{"compound": "Ti(CH3CH(CH3)O)4 adsorbed on Si-terminated C54-TiSi2(111) precovered with 7.7 CH3 per nm²", "system": "1.82 nm² cell", "method": "rev-vdW-DF2", "remark": "the surface itself rearranges; an adsorbed state may be short-lived", "largest C-C bond length inside the adsorbate [Å]": 1.53, "longest intra-adsorbate Ti-O bond length [Å]": 1.83, "C–O bond distance in the adsorbate [Å]": 1.42}
{"compound": "the gas-phase abstraction Ta((CH3)3CN)(N(CH3)2)3 + CH3 → Ta(CH3C(CH2)(CH3)N)(N(CH3)2)3 + CH4", "method": "ωB97X-D3(BJ)", "S(TS) − S(separated reactants) at 298 K and 1 bar on the doublet spin surface [J/(mol K)]": -127.7, "ZPE contribution to ΔH‡ relative to the separated reactants on the doublet surface [kJ mol⁻¹]": -3.6}
{"compound": "InGaZnO4 in a low-density amorphous state at 4.75 g/cm³", "system": "Ga atom (bonded to 4 O; 3.88 Å from the defect) at an O vacancy with one H 4.1 Å away (charge +1; as H on metal; the missing O was bonded to 2 Ga and 1 Zn; the metals nearest to the vacant site are Zn at 2.0 Å, Ga at 2.5 Å, Ga at 3.3 Å, In at 3.6 Å and In at 3.7 Å)", "method": "DFT-r2SCAN", "remark": "such values missed their lab check; a learned potential made the glass; includes a lasting rearrangement of the glass; the sign means little, as η is near 1", "⁷¹Ga C_Q [MHz]": 21.2, "quadrupolar asymmetry parameter η_Q": 0.98}
{"compound": "Co (cobalt metal)", "space_group": "Fm-3m", "system": "He interstitial, ferromagnetic phase, He at its ground-state site, 4 Co in its first shell", "method": "RPBE", "remark": "rough, from a coarse k-mesh", "defect relaxation volume [Å^3]": 8.6}